First-principles data

α-cristobalite SiO2(101) with 4.9 single silanols per nm², Mo atom (bonded to 5 Cl, and to O of the surface) of intact adsorbed MoCl5, coverage 0.61 per nm²; r2SCAN+rVV10; min. Mo-Cl bond distance 2.22 Å; max. Mo-Cl bond distance 2.35 Å; Mo(adsorbate)-O(surface) bond distance 2.28 Å; vertical position with respect to the top non-H surface atom prior to adsorption 1.8 Å